Calculated properties

According to diffusion Monte Carlo on cohesion (with LDA's fixed nodes), orthorhombic BaB4O7 (Pmn21) has a diffusion Monte Carlo cohesive energy of 6.62 eV/atom.

According to r2SCAN meta-GGA, trigonal YInN2 (P3m1) has a largest atomic magnetic moment of 0.26 Bohr magnetons, a saturation magnetic polarisation Js of 0.01 T, an unsigned degree of spin polarisation at EF of 63 % and a magnetic energy difference ΔE = E_other − EFM (lowest-energy other order) of 6 meV per magnetic atom.

According to r2SCAN meta-GGA, GaHf3N5 (Imm2) has a V/N of 12.5 Å3/atom.

At the DFT (PBEsol) level, tetragonal NaCa3Mn8Si8 (P4/mmm) shows a ΔHf of -0.31 eV/atom.

At the r2SCAN+U level, tetragonal NaV4O8 (P41) (element: Na) shows an average voltage for complete sodium deintercalation of 2.83 V.

According to r2SCAN+rVV10, triclinic AgGeBr3 (P1) has a B0 of 17 GPa.

At the r2SCAN+rVV10 level, monoclinic KNbMoO6 (Cc) shows a V/N of 15.7 Å3/atom.

At the r2SCAN meta-GGA level, orthorhombic Sc2ZnAl3 (Fmmm) shows a density ρ of 3.64 g cm⁻³, an energy above the convex hull of competing phases of 16 meV/atom, a cohesive energy per atom of 3.88 eV/atom and a density of states at the Fermi level of 0.43 per eV per atom.

According to r2SCAN+U, triclinic BaCa2V18O48 (P-1) has a B0 of 40 GPa.

At the r2SCAN+rVV10 level, triclinic Ag2Bi2O3 (P1) shows a density ρ of 9.16 g cm⁻³, an energy above the convex hull of competing phases of 77 meV/atom and a cohesive energy per atom of 3.74 eV/atom.

At the HSEsol level, trigonal AgZn2InSe4 (P-3m1) shows a ΔHf of -0.64 eV/atom.

At the r2SCAN meta-GGA level, tetragonal ScRhCu2 (P42/mmc) shows a density ρ of 8.07 g cm⁻³, an energy above the convex hull of competing phases of 150 meV/atom, a cohesive energy per atom of 4.70 eV/atom and a density of states at the Fermi level of 0.51 per eV per atom.